| Formula | Space group | Method | Remark | Density of states N(E) averaged over approximately EF ± 0.4 eV [states/eV per atom] |
|---|---|---|---|---|
| Hf₃CrAl₃Ge₂ | P31m | SCAN+rVV10 | - | 0.429 |
| Mg3RhZn8 | R3m | LAK | doubtful | 0.204 |
| TaRu₆Al₅ | C2/m | hybrid DFT (HSE06) | - | 0.467 |
| Y3ZrRh4 | P4/mmm | DFT (PBEsol) | - | 0.602 |